DFT results

Formula, Symmetry, System, Theory, Remark, Result
MgCN2 (magnesium carbodiimide), #166, +1% (0001) biaxial strain, MACE-MPA-0 (machine-learned potential), -, E_strain 1.565 meV/atom; mean in-plane stress (negative in compression) 2.138 GPa
MgHg4STe4, #44, "ε = -3% along [001], all other strain components zero", N12, -, "E_strain 4.711 meV/atom; σ (uniaxial, tension positive) -1.452 GPa"
BaMg2SeS2, #71, uniaxially strained by +3% along [001], r²SCAN, -, "E_strain 5.396 meV/atom; σ (uniaxial, tension positive) 2.318 GPa"
Mg4SSe3, Pm-3m, "-1.5% uniaxial strain along [001], other dimensions held", r²SCAN, -, "E_strain 1.987 meV/atom; σ (uniaxial, tension positive) -2.159 GPa"
CsCuS, #63, "ε = +2.4% along [010], all other strain components zero", GGA-PBEsol, -, "E_strain 1.859 meV/atom; σ (uniaxial, tension positive) 0.732 GPa"
r-boron nitride, -, "ε = +2% along [11-20], all other strain components zero", rev-vdW-DF2, -, "E_strain 9.311 meV/atom; σ (uniaxial, tension positive) 16.88 GPa"
SrAl4S7, #15, uniaxially strained by -2% along [010], r²SCAN, -, "E_strain 1.909 meV/atom; σ (uniaxial, tension positive) -1.255 GPa"
zinc-blende MgSe, F-43m, "+3% biaxial strain in the (001) plane, other dimensions held", r²SCAN, -, E_strain 14.75 meV/atom; mean in-plane stress (negative in compression) 2.824 GPa
K2SrSnS4, #121, -1.5% (001) biaxial strain, r²SCAN, -, E_strain 2.054 meV/atom; mean in-plane stress (negative in compression) -0.841 GPa
Pb3SnSe4, R-3m, -2% biaxial strain in the (0001) plane, r²SCAN, -, E_strain 5.647 meV/atom; mean in-plane stress (negative in compression) -1.585 GPa
wurtzite aluminum monophosphide, -, +1% (0001) biaxial strain, DFT-LDA, -, E_strain 2.406 meV/atom; mean in-plane stress (negative in compression) 1.906 GPa
4H hexagonal metallic silver, -, +2% (0001) biaxial strain, PET-OMAD-S (machine-learned potential), -, E_strain 6.566 meV/atom; mean in-plane stress (negative in compression) 3.214 GPa
Cu2HgSnTe4, #121, +2.25% (001) biaxial strain, GGA-PBEsol, -, E_strain 4.822 meV/atom; mean in-plane stress (negative in compression) 1.149 GPa
A15 V3Sn, Pm-3n, "-1.5% uniaxial strain along [110], other dimensions held", PET-MAD-S 1.6 (machine-learned potential), -, "E_strain 2.520 meV/atom; σ (uniaxial, tension positive) -3.632 GPa"
Sr3InO, Pm-3m, -2% biaxial strain in the (001) plane, HSE, doubtful, E_strain 2.906 meV/atom
CsZn2BO3Cl2, #155, -1.5% (0001) biaxial strain, r²SCAN, -, E_strain 3.139 meV/atom; mean in-plane stress (negative in compression) -1.435 GPa
Mn3Si (trimanganese silicide), #225, uniaxially strained by -3.6% along [001], HSE, doubtful, "E_strain 3.273 meV/atom; σ (uniaxial, tension positive) -3.618 GPa"
ZnSiN2 (zinc silicon nitride), #166, uniaxially strained by +1% along [11-20], GGA-PBEsol, -, "E_strain 1.086 meV/atom; σ (uniaxial, tension positive) 4.542 GPa"
indium orthovanadate-V, -, -0.75% (100) biaxial strain, r2SCAN+SOC, -, E_strain 1.005 meV/atom; mean in-plane stress (negative in compression) -1.965 GPa
BAl4As4Sb, #119, +1.5% shear deformation between [100] and [001], GGA-PBEsol, -, E_strain 0.747 meV/atom; shear stress 0.725 GPa
SnGeSi, #12, -0.8% (100) biaxial strain, GFN1-xTB (tight binding), -, E_strain 1.248 meV/atom; mean in-plane stress (negative in compression) -0.964 GPa
TeP2O6F2, #147, +1% (0001) biaxial strain, r2SCAN+D3(BJ), -, E_strain 0.422 meV/atom; mean in-plane stress (negative in compression) 0.473 GPa
In3Al2P2Sb3, #160, -1.5% (0001) biaxial strain, SevenNet-0 (machine-learned potential), -, E_strain 3.316 meV/atom; mean in-plane stress (negative in compression) -1.212 GPa
HfTe, #109, +2.25% shear deformation between [110] and [001], MACE-MPA-0 (machine-learned potential), -, E_strain 2.523 meV/atom; shear stress 1.543 GPa
wurtzite cadmium monosulfide, -, uniaxially strained by +1% along [0001], MACE-MPA-0 (machine-learned potential), -, "E_strain 0.544 meV/atom; σ (uniaxial, tension positive) 0.670 GPa"
Al2CO (aluminium monoxycarbide), #115, "(001) plane strained biaxially by +4.5%, remaining dimensions unchanged", GGA-PBEsol, -, E_strain 51.55 meV/atom; mean in-plane stress (negative in compression) 15.24 GPa
Zn2Hg4Se5Te, #156, +1% (10-10) biaxial strain, r²SCAN, -, E_strain 1.184 meV/atom; mean in-plane stress (negative in compression) 0.714 GPa
Mg4CdZnO6, P-3m1, -0.8% uniaxial strain along [0001], GGA-PBEsol, -, "E_strain 0.606 meV/atom; σ (uniaxial, tension positive) -2.195 GPa"
Na2TaBiO6, #146, +0.8% (10-10) biaxial strain, r²SCAN, -, E_strain 1.283 meV/atom; mean in-plane stress (negative in compression) 2.061 GPa
Cd2Zn2S3Se, Cmm2, "+3.6% uniaxial strain along [010], other dimensions held", DFT-LDA, -, "E_strain 9.601 meV/atom; σ (uniaxial, tension positive) 3.730 GPa"
Na2HgSiS4, I-42m, -4.5% uniaxial strain along [110], AM05, -, "E_strain 9.435 meV/atom; σ (uniaxial, tension positive) -2.778 GPa"
Lu3ScB8, #191, +1% (11-20) biaxial strain, MACE-MPA-0 (machine-learned potential), -, E_strain 3.066 meV/atom; mean in-plane stress (negative in compression) 4.422 GPa